Fr2NaFeCl6 (Fm-3m) by DFT-PBEsol => Voigt–Reuss–Hill shear modulus 12.61 GPa, Young's modulus (Voigt–Reuss–Hill average) 31.91 GPa, elastic stiffness coefficient c11 40.60 GPa, elastic stiffness coefficient c12 13.67 GPa, elastic stiffness coefficient c44 12.07 GPa, highest spin magnetic moment among all atomic sites 3.899 Bohr magnetons
Ta5Nb4 (Fmmm) by PET-MAD-S 1.6 (machine-learned potential) => volume per atom 18.2 Å3/atom